Simulation summary

Formula & Functional & Remark & Shortest O–O interatomic distance [angstrom] & Shortest O···Ti contact [angstrom] & Shortest Ti–Ti interatomic distance [angstrom] \\
\hline
(311) twin boundary in rutile TiO2 & r2SCAN & may depend on the cell's size & 2.47 & 1.79 & 2.84 \\